First-principles data

| Crystal | System | Functional | Remark | Result |
|---|---|---|---|---|
| low-density non-crystalline InGaZnO₄ (mass density 5.53 g/cm³) | Ga atom (bonded to 4 O at 1.83 to 1.90 Å) (the higher in coupling of 2 such), melt-quench model no. 5, without defects | HSE06 on r2SCAN geometries | such values missed their lab check; a learned potential made the glass; the sign means little, as η is near 1 | quadrupole coupling C_Q of ⁷¹Ga -10.7 MHz |
| amorphous In-Ga-Zn oxide (In:Ga:Zn = 1:4:1) | Ga atom (bonded to 4 O at 1.81 to 1.85 Å), defect-free, quenched sample 2 | r2SCAN meta-GGA | such values missed their lab check; a learned potential made the glass | quadrupole coupling C_Q of ⁷¹Ga 14.8 MHz; field-gradient asymmetry η 0.40 |
| amorphous InGaZnO_x (In/Ga/Zn molar ratio 4/1/1) | Ga atom (bonded to 4 O; 3.05 Å from the defect) at an O vacancy (charge +2; the missing O was bonded to 1 In, 1 Ga and 2 Zn; nearest metals In at 2.3 Å, Zn at 2.4 Å, Zn at 2.5 Å, Ga at 3.1 Å and Zn at 3.2 Å) | r2SCAN meta-GGA | such values missed their lab check; a learned potential made the glass; includes a lasting rearrangement of the glass | quadrupole coupling C_Q of ⁷¹Ga 11.6 MHz; field-gradient asymmetry η 0.87 |
| amorphous InGaZnO_x (In/Ga/Zn molar ratio 2/1/2) | Ga atom (bonded to 4 O at 1.81 to 1.86 Å), melt-quench model no. 3, without defects | r2SCAN with semicore states | such values missed their lab check; a learned potential made the glass | quadrupole coupling C_Q of ⁷¹Ga -13.0 MHz |
| amorphous In-Ga-Zn oxide (In:Ga:Zn = 1:2:1) | Ga atom (bonded to 4 O; 3.28 Å from the defect) at an O vacancy holding one H (charge -1; as H on metal; the missing O was bonded to 1 In, 2 Ga and 1 Zn; nearest metals Ga at 1.6 Å, In at 1.8 Å, Ga at 2.1 Å, Zn at 2.6 Å and Zn at 3.6 Å) | r2SCAN meta-GGA | such values missed their lab check; a learned potential made the glass; metals trap two of the electrons, and in HSE06 such forms are almost never as stable as charge +1 | quadrupole coupling C_Q of ⁷¹Ga -10.0 MHz; field-gradient asymmetry η 0.50 |
| amorphous InGaZnO_x (In/Ga/Zn molar ratio 4/2/3) | Ga atom (bonded to 5 O; 3.56 Å from the defect) at interstitial H (charge -1; as H on metal; nearest metals Zn at 1.6 Å, Zn at 2.0 Å, Ga at 2.5 Å, In at 3.2 Å and In at 3.2 Å) | LAK on r2SCAN geometries | such values missed their lab check; a learned potential made the glass; usually not the lowest form at this charge; the sign means little, as η is near 1 | quadrupole coupling C_Q of ⁷¹Ga -6.0 MHz |
| amorphous Ga₂O₃ (a-Ga₂O₃) | Ga atom (bonded to 5 O; 2.81 Å from the defect) at an O vacancy holding two H (charge +2; as one H on metal and a hydroxyl; the missing O was bonded to 3 Ga; nearest metals Ga at 1.8 Å, Ga at 1.9 Å, Ga at 2.4 Å, Ga at 3.1 Å and Ga at 3.5 Å) | HSE06 on r2SCAN geometries | such values missed their lab check; a learned potential made the glass | quadrupole coupling C_Q of ⁷¹Ga 16.9 MHz |
| amorphous ternary oxide containing gallium and zinc in a mole ratio of 1 to 2 | Ga atom (bonded to 4 O; 3.12 Å from the defect) at interstitial H (charge +1; as a hydroxyl; nearest metals Ga at 2.4 Å, Zn at 2.5 Å, Zn at 2.5 Å, Zn at 2.6 Å and Zn at 2.8 Å) | LAK on r2SCAN geometries | such values missed their lab check; a learned potential made the glass; includes a lasting rearrangement of the glass | quadrupole coupling C_Q of ⁷¹Ga 13.1 MHz |
| amorphous InGaZnO_x (In/Ga/Zn molar ratio 3/1/2) | Ga atom (bonded to 4 O; 3.80 Å from the defect) at interstitial H (charge +1; as a hydroxyl; nearest metals Zn at 2.2 Å, Ga at 2.5 Å, Ga at 2.8 Å, Zn at 2.8 Å and In at 3.0 Å) | r2SCAN meta-GGA | such values missed their lab check; a learned potential made the glass | quadrupole coupling C_Q of ⁷¹Ga 12.2 MHz; field-gradient asymmetry η 0.52 |
| amorphous In-Ga-Zn oxide (In:Ga:Zn = 2:3:1) | Ga atom (bonded to 5 O; 3.53 Å from the defect) at an O vacancy holding one H (charge -1; as H on metal; the missing O was bonded to 1 In and 2 Ga; nearest metals Ga at 1.6 Å, Ga at 2.2 Å, In at 2.5 Å, Ga at 2.7 Å and Ga at 3.5 Å) | HSE06 on r2SCAN geometries | such values missed their lab check; a learned potential made the glass; it may ionize in a larger cell; metals trap two of the electrons, and in HSE06 such forms are almost never as stable as charge +1; the sign means little, as η is near 1 | quadrupole coupling C_Q of ⁷¹Ga 8.9 MHz |
| amorphous InGaZnO_x (In/Ga/Zn molar ratio 1/3/2) | Ga atom (neighbours O at 1.89, 1.90, 1.98 and 2.08 Å; H at 1.83 Å; nearest metal Zn at 2.87 Å; 1.76 Å from the defect) at an O vacancy holding one H (charge -1; as H on metal; the missing O was bonded to 2 In and 1 Ga; nearest metals Ga at 1.8 Å, In at 1.8 Å, In at 2.0 Å, Ga at 3.2 Å and Ga at 3.2 Å) | HSE06 on r2SCAN geometries | such values missed their lab check; a learned potential made the glass; it may ionize in a larger cell; metals trap two of the electrons, and in HSE06 such forms are almost never as stable as charge +1 | quadrupole coupling C_Q of ⁷¹Ga -13.2 MHz; field-gradient asymmetry η 0.74 |
| amorphous In-Ga-Zn oxide (In:Ga:Zn = 1:1:2) | Ga atom (bonded to 4 O at 1.83 to 1.85 Å), defect-free, quenched sample 1 | HSE06 on r2SCAN geometries | such values missed their lab check; a learned potential made the glass; the sign means little, as η is near 1 | quadrupole coupling C_Q of ⁷¹Ga 5.1 MHz |
| amorphous Ga-Zn oxide (Ga:Zn = 5:1) | Ga atom (with a share of the trapped electrons; neighbours O at 1.97, 1.98, 1.99 and 2.05 Å; nearest metal Ga at 2.64 Å; 1.64 Å from the defect) at an O vacancy (charge 0; the missing O was bonded to 3 Ga; nearest metals Ga at 1.6 Å, Ga at 1.6 Å, Ga at 2.3 Å, Ga at 3.3 Å and Ga at 3.7 Å) | r2SCAN meta-GGA | such values missed their lab check; a learned potential made the glass | quadrupole coupling C_Q of ⁷¹Ga 19.0 MHz; field-gradient asymmetry η 0.58 |
| amorphous In-Ga-Zn oxide (In:Ga:Zn = 1:3:6) | Ga atom (bonded to 4 O at 1.79 to 1.87 Å), defect-free, quenched sample 2 | HSE06 on r2SCAN geometries | such values missed their lab check; a learned potential made the glass | quadrupole coupling C_Q of ⁷¹Ga -18.3 MHz |
| amorphous In-Ga oxide (In:Ga = 1:1) | Ga atom (neighbours O at 1.89, 1.92, 1.96, 2.03 and 2.06 Å; nearest metal In at 3.09 Å; 2.54 Å from the defect) at interstitial H (charge +1; as a hydroxyl; nearest metals Ga at 2.5 Å, Ga at 2.7 Å, In at 2.7 Å, In at 2.7 Å and Ga at 2.8 Å) | HSE06 on r2SCAN geometries | such values missed their lab check; a learned potential made the glass | quadrupole coupling C_Q of ⁷¹Ga -9.0 MHz; field-gradient asymmetry η 0.49 |
| amorphous InGaZnO_x (In/Ga/Zn molar ratio 1/1/4) | Ga atom (bonded to 4 O; 3.32 Å from the defect) at interstitial H (charge -1; as H on metal; nearest metals Zn at 1.6 Å, Zn at 1.9 Å, Zn at 2.6 Å, Zn at 2.8 Å and Zn at 2.9 Å) | HSE06 on r2SCAN geometries | such values missed their lab check; a learned potential made the glass; usually not the lowest form at this charge; includes a lasting rearrangement of the glass | quadrupole coupling C_Q of ⁷¹Ga 24.4 MHz |